compound	space group	case	theory	remark	result
the transition state for diffusion of B into the Al-terminated NiAl(100) surface	-	1.5 B atoms/nm², between its most stable site up to 2.15 Å deep and that 2.15 to 4.3 Å deep	rev-vdW-DF2	run without spin, though it may be magnetic	maximum displacement of the host atoms 0.55 angstrom; deformation energy E_def of the host lattice 1.49 eV
monoclinic hafnium dioxide	-	Lu-Sc pair (Lu_Hf–Sc_Hf), lowest-energy configuration for each charge state	hybrid DFT (HSE06)	the pair may not be bound; not checked against measurements	change in charged-state formation energy at EF = VBM, q = -2, hydrostatic ΔV/V = -1.5% 141 meV; change in charged-state formation energy at EF = VBM, q = -2, hydrostatic ΔV/V = +1.5% -116 meV; change in defect formation energy at -2% biaxial strain in the (001) plane for charge state -2, with the Fermi level at the VBM 396 meV; change in defect formation energy at +2% biaxial strain in the (001) plane for charge state -2, with the Fermi level at the VBM -310 meV; ΔE^f (q = -2, EF = Ev, σ ∥ [100], ε = -1%) 116 meV; ΔE^f (q = -2, EF = Ev, σ ∥ [100], ε = +1%) -116 meV
perovskite CaTiO3 with 1 Zn for Ti and 2 La for Ca in 8 formula units	-	lowest arrangement found, stress-free, space group P1, pseudocubic axes a ≤ b ≤ c	PBEsol on r2SCAN+rVV10 geometries	not checked against measurements	mean Ti Born charge Z* parallel to a 6.47 e; mean Born charge of titanium in the b direction 6.34 e; average Born effective charge of Ti along the c axis 6.26 e; mean Zn Born charge Z* parallel to a 2.79 e; mean Born charge of zinc in the b direction 2.75 e; average Born effective charge of Zn along the c axis 2.88 e
hydroxylated rutile SnO2(110) (OH_t 4.7 nm⁻², OH_br 4.7 nm⁻²)	-	adsorbed product of the step OH* + AcOH → OAc* + H2O, areal coverage of 0.78 per square nanometer	r2SCAN on r2SCAN+rVV10 geometries	the product may have lower forms	vacuum level with the adsorbate relative to that of the adsorbate-free surface -0.14 eV
α-quartz SiO2	P3221	Hf on Si's site next to interstitial Na, charge 0, spin 1/2, about C1 symmetry, nucleus: O with 1 Si at 1.59 Å, 1 Hf at 2.03 Å and 1 Na at 2.25 Å, 2.03 Å from the atom with the most spin	hybrid DFT (HSE06)	this charge is never the stable one	site-projected net spin of p character (PAW sphere) 0.011 electrons
aluminum nitride	-	Ag on the Al site, net magnetization 2 μB (q = 0), 1 μB (q = -1)	DD-r2SCAN + one-dimensional multiphonon theory with HSE06 coupling	from an extrapolated curve; other routes probably dominate; such values missed their lab check badly, and real capture can be far faster	hole trapping cross-section at 300 K, direct multiphonon mechanism, trap charge -1 before capture 1.6e-24 cm²
(2×1) reconstruction of clean Si(001)	-	gain peak (mostly the Ge-H stretch of GeH bonded to three Si) in the infrared difference spectrum (after less before, reacting groups only, field normal to the surface, 20 cm-1 line width) of the step SiH2Cl2(g) → SiHCl2* + H* (at neighbouring atoms of two dimers in one row (bare Ge and bare Ge)), supercell cross-section 2.4 nm²	r2SCAN+rVV10	not checked against measurements; the product may have lower forms	IR intensity gain per cell, expressed as a single line of equal peak height 15 km/mol
2H-tungsten diselenide	-	Cl-P pair (Cl_Se–P_Se), 2H polytype, at the measured lattice, charge 0, C3v symmetry, local vibrational mode: the highest of 2	DFT (r2SCAN)	-	proportion of the vibrational mode's kinetic energy localised on the phosphorus of the defect 0.84; proportion of the vibrational mode's kinetic energy localised on the chlorine of the defect 0.06; largest single-atom fractional contribution to the mode kinetic energy among the 3 W neighbors 2.43 Å away from the P of the defect 0.03; mode KE fraction on one W at 2.43 Å from defect P (2nd highest of 3 values) 0.03; 3rd largest fractional contribution to the mode kinetic energy among the 3 W neighbors 2.43 Å away from the P of the defect 0.03; vibration angle of the defect's P atom with respect to the c-axis 1 degrees
gas-phase protolysis Rh(EtCp)(CO)2 + CH3CH2OH → Rh(CH3CH2O)(CO)2 + EtCpH	-	EtCpH: 1-ethylcyclopentadiene	ωB97X-D3(BJ)	-	distance between the newly bonded H and C atoms in the second product 1.11 angstrom; second-product Mayer bond order for the newly created H–C bond 0.92
pristine Rh(111) slab	-	band of the C-H stretch of CH3 bonded to N (the lower in wavenumber of 2 such; 2 modes per cell) at the reacting site after the step SiMe3(NMe2) → SiMe3* + NMe2*, supercell cross-section 1.0 nm²	r2SCAN+rVV10	such values missed their lab check in r2SCAN+rVV10; the product may have lower forms	harmonic wave number of the lowest-energy mode in the band 2830 1/cm; max. harmonic freq. in the band 2839 1/cm
InGaZnO4 (amorphous)	-	one Kr atom	rev-vdW-DF2 on r2SCAN+rVV10 geometries	not checked against measurements; a learned potential made the glass; in some cells the energy may include a settling of the glass	insertion energy at the most favorable site (from the gas phase, negative when bound, median across 5 cells) 1.92 eV
fluorinated anatase TiO2(101), with 5.2 terminal F and 5.2 bridging F per nm², after replacing 3.4 O per nm² by 2 F each	-	reaction O(surface) + 2 HF(g) → 2 F(surface) + H2O(g), 1.16 nm² cell	r2SCAN+rVV10	not checked against measurements; a rebuilt layer, which a real surface needn't reach	average ΔE of reaction over the coverage range from zero to the present coverage -0.81 eV; interval-averaged reaction energy (coverage from 2.6/nm² to the current coverage) -0.89 eV
amorphous oxide with a metal composition of In:Ga:Zn = 3:1:1	-	O atom (neighbours Ga at 1.82 Å (which has 4 O), Zn at 1.97 Å (4 O), In at 2.11 Å (5 O)), pristine, quenched model 7	r2SCAN ΔSCF	not checked against measurements; a learned potential made the glass	ΔEB(O 1s) with respect to the pristine-film O average 0.18 eV
tantalum monocarbide	No. 225	S bound to the C vacancy, 6 Ta and 12 C around S, counting C vacancy formation relative to pure C, S supplied by H2S with loss of H2	RPBE on rescaled r2SCAN geometries	not checked against measurements	energy of solution ΔE_sol (ZPE not included) 2.19 eV; zero-point-corrected dissolution energy (zero-point term from r²SCAN) 2.13 eV
the aqueous cleavage of the Si-O bond of Si(OH)3-OC2H5 (a cluster model of deposited SiO2) by OH⁻	-	3 further explicit waters, etchant at 1 mol/L, associative path	B3LYP-D4/C-PCM	this method missed its lab check	Gibbs free energy rise ΔG (25 °C, between the two barrier-defining points of ωB97M-V) 64.5 kJ/mol
Re	P63/mmc	free-standing 1.91 nm thick (10-10) film, 16 atomic layers, both faces Re-terminated and cut 0.80 Å above the next layer	RPBE on rescaled r2SCAN geometries	not checked against measurements	excess energy with respect to bulk at 0 K 0.265 eV/atom; excess energy per unit nominal surface area at 0 K 2.71 J/m^2
O vacancy close to the GaAs(110)/HfO2 interface	-	in amorphous HfO2, 4.2 Å from interface 1, where the upper (110) face of GaAs meets HfO2, with 4 bonds to Hf	DFT (r2SCAN)	one site in one model; one charge is only metastable; the defect moves or rebonds away from this site; not converged with the cell's size; a lower structure may be missing; the same calculation in HSE06 missed its lab check	thermodynamic charge transition level ε(+2/+1) referenced to the GaAs valence band maximum 2.38 eV
gaseous RhCp(CO)(NCMe)	-	name: (acetonitrile)(carbonyl)(cyclopentadienyl)rhodium	binary-encounter-Bethe (BEB) theory on G0W0 levels//ωB97X-D3(BJ)	not checked against measurements	maximum total electron ionization cross section σ_max 30.7 Å²; electron impact energy at maximum σ_ion 74 eV
(0001)-oriented β-Si3N4 with 6.0 NH2 and 6.0 NH surface species per nm²	-	band of the O-C stretch of CH3 bonded to O (2 modes per cell) at the reacting site after the step N-H* + Si(nPr)(OMe)3 → N-Si(nPr)(OMe)2* + MeOH, supercell cross-section 1.5 nm²	r2SCAN+rVV10	such values missed their lab check in r2SCAN+rVV10; the product may have lower forms	intensity-weighted average harmonic wavenumber 1093 1/cm
luzonite Ga0.75Al0.25As	-	Ag on the Al site, alloy with ordered site occupancies	DD-RSH-CAM	unreliable, as a larger cell changes the relaxation energy greatly	structural relaxation energy after a defect of charge -1 captures an electron 0.16 eV; mean phonon energy of the q → q − 1 electron-capture transition with q = -1 20 meV
MgCp2 adsorbed on fluorinated bixbyite Y2O3(111), with 3.1 bridging F per nm²	-	adsorbed without dissociation, 0.52/nm²	r2SCAN+rVV10	partly dissociated, with a bond stretched by over 18%	adsorption-induced deformation energy of the surface 1.92 eV; adsorbate preparation energy 3.58 eV; interaction energy of the deformed adsorbate and surface -7.55 eV; nonlocal vdW term of the adsorption energy -0.71 eV
4H-silicon carbide	No. 186	defect pair of Sc on the Si site and vanadium on the Si site, kk configuration on Si sites, total magnetic moment 1 μ_B for q = -1 and 2 μ_B for q = -2	hybrid DFT (HSE06)	the pair isn't bound at some charges	E(−/2−) - E_VBM 2.70 eV; E_CBM - E(−/2−) 0.44 eV
zinc-blende boron nitride	-	C on the B site, net magnetization 1 μB (q = 0), 0 μB (q = -1)	DFT (r2SCAN)	one charge is never the lowest (negative U); such values missed their lab check	lattice relaxation energy in charge state 0, starting from the relaxed structure of charge state -1 3.06 eV; Huang–Rhys factor in charge state 0, starting from the geometry of charge state -1 29; effective phonon energy at charge 0, 0/-1 configuration coordinate 103 meV; lattice relaxation energy in charge state -1, starting from the relaxed structure of charge state 0 0.95 eV; Huang–Rhys factor in charge state -1, starting from the geometry of charge state 0 9.2; effective phonon energy at charge -1, 0/-1 configuration coordinate 97 meV
c-indium sesquioxide	-	Ag on the In site, In site with 6 O ligands, mean bond length 2.18 Å, net spin moment 0 μB when the charge is +2 and 1 μB when it is +1	HISS	a lower electronic state was found; the host also self-traps holes; such values missed their lab check	optical ionization energy (vertical) for hole detrapping from charge +2 1.84 eV